* double perovskite La2MgGeO6, substitutional Nb on the Ge site (NbGe), 1 out of 4: r2SCAN+rVV10 M_tot per cell 1 μB, largest local magnetic moment (spin contribution) 0.445 μB